[r²SCAN] (100)-oriented IrSiTe surface [P2_1/c], 17.3 Å thick film: electron affinity χ = 4.69 eV
[HSE] (010)-oriented MgZnS2 surface [Pmc2_1], 6.8 Å thick film: electron affinity χ = 2.86 eV
[r²SCAN] (101)-oriented Ag2HgI4 surface [I-42m], 17.0 Å thick film: electron affinity χ = 4.34 eV
[r²SCAN] (111)-oriented Ba2MgH6 surface [Fm-3m], 13.8 Å thick film: electron affinity χ = 0.76 eV
[LDA] MgSn3O4, neutral Mg vacancy in a sheet, 32-atom cell (remark: doubtful): electron affinity χ = 4.87 eV
[HSE] (110)-oriented GeSi3 surface [I-42d], H-terminated 11.6 Å slab: electron affinity χ = 3.38 eV
[rVV10] CdSn2I6 [C2/m], ultrathin sheet, 2-layer-thick film: electron affinity χ = 4.26 eV
[HSE] (100)-oriented RbKMgH4 surface [I4mm], 6.1 Å thick film: electron affinity χ = 0.87 eV
[r²SCAN] (110)-oriented InGeI3 surface [Cmcm], 4.1 Å thick film (remark: doubtful: the cell's symmetry or starting geometry may have kept it from a lower structure): electron affinity χ = 4.78 eV
[r²SCAN] Ni2Ge3O8 [C2/m], (100) surface, 9.4 Å film: electron affinity χ = 3.74 eV
[r²SCAN] HfS2Br2, Te at the S position (TeS) (site 2 of 2) in a sheet, 1 in every 12 substituted: electron affinity χ = 4.23 eV
[HISS+SOC] (100)-oriented LaAgOSe surface [P4/nmm], 10.2 Å thick film: electron affinity χ = 2.40 eV